Calculations on EuGa2As2O7 [R32] with DFT-r2SCAN yield a magnetic moment of 0.6 Bohr magnetons per atom.
Calculations on monoclinic PbCuPdF6 [C2] with r2SCAN+U yield a magnetic moment of 0.1 Bohr magnetons per atom.
With r2SCAN+rVV10, we obtain for FePd2Te6 [C2/m] a magnetic moment of 0.0 Bohr magnetons per atom.
With DFT-r2SCAN, we obtain for tetragonal Fe4Rh5Au [P4/mmm] a magnetic moment of 1.9 Bohr magnetons per atom.